DFT results

IrNi$_{4}$ (I4/mmm, tetragonal) | DFT-PBEsol | ΔE$_{f}$: 0.06 eV atom⁻¹
In$_{2}$Ge$_{2}$S$_{7}$ (Fd$\bar{3}$m, cubic) | SevenNet-0 (machine-learned potential) | ΔE$_{f}$: -0.22 eV atom⁻¹
Mg$_{2}$AgGaTe$_{3}$Se (Cm, monoclinic) | DFT (LDA) (remark: doubtful: it includes the strain energy of another functional's geometry) | ΔE$_{f}$: -0.57 eV atom⁻¹
Fe8Al3 (R-3m), spins ferromagnetic | OFR2 | ΔE$_{f}$: -0.21 eV atom⁻¹
Ge$_{2}$OF$_{2}$ (P4$_{2}$/nmc, tetragonal) | DFT (LDA) (remark: doubtful: it includes the strain energy of another functional's geometry) | ΔE$_{f}$: -1.79 eV atom⁻¹
InGa$_{3}$BSb$_{5}$ (R3m, rhombohedral) | SCAN (remark: doubtful: it includes the strain energy of another functional's geometry) | ΔE$_{f}$: 0.07 eV atom⁻¹
La2YBiTe2 (Imm2) | AM05 (remark: doubtful: it includes the strain energy of another functional's geometry) | ΔE$_{f}$: -1.33 eV atom⁻¹
Sc$_{5}$SiS$_{4}$ (I4/m, tetragonal) | PET-OMAD-S (machine-learned potential) | ΔE$_{f}$: -1.80 eV atom⁻¹
Nb$_{3}$SeS (Cmcm, orthorhombic) | BEEF-vdW | ΔE$_{f}$: -0.68 eV atom⁻¹
Mo$_{3}$IrPtAl$_{3}$ (P3, trigonal), ordered P3 structure with 58% unlike-atom pairs | MACE-MPA-0 (machine-learned potential) | ΔE$_{f}$: -0.30 eV atom⁻¹
Ti$_{5}$Pt$_{4}$NiGe$_{5}$ (R3m, rhombohedral) | PET-OMat-S (machine-learned potential) | ΔE$_{f}$: -0.82 eV atom⁻¹
SrTaAsO6 (P312) | RPA@r²SCAN | ΔE$_{f}$: -2.57 eV atom⁻¹
SnZnSe$_{2}$ (P3m1, trigonal) | rev-vdW-DF2 | ΔE$_{f}$: -0.42 eV atom⁻¹
Ta$_{2}$MoAl$_{7}$Co (Cm, monoclinic) | AM05 (remark: doubtful: it includes the strain energy of another functional's geometry) | ΔE$_{f}$: -0.24 eV atom⁻¹
W2ReS6 (P-6m2) | PET-MAD-S 1.6 (machine-learned potential) (remark: doubtful: it includes the strain energy of another functional's geometry) | ΔE$_{f}$: -0.74 eV atom⁻¹
Zr$_{8}$Ru$_{3}$Zn (P4/mmm, tetragonal) | BEEF-vdW | ΔE$_{f}$: -0.37 eV atom⁻¹